First-principles data

Br2 on Si(111) whose top Si atoms each carry one H (coverage 0.87 per nm², reacted: split into 2 × Br (on Si), 1 Br-Br bond opened) was studied in r2SCAN+rVV10 (remark: not checked against measurements; other products may be lower), where its reactive adsorption energy from the gas (negative if exothermic) equals -1.94 eV. SiH3(NMe2) adsorbed on Mo(110), with half a layer of O in threefold hollows (2×1) (coverage 0.89 per nm², reacted: split into SiC2H8N (on Mo and O) and H (on Mo), 1 Si-H bond opened) was studied in r2SCAN+rVV10 (remark: not checked against measurements; other products may be lower), where its reactive adsorption energy from the gas (negative if exothermic) equals -2.04 eV.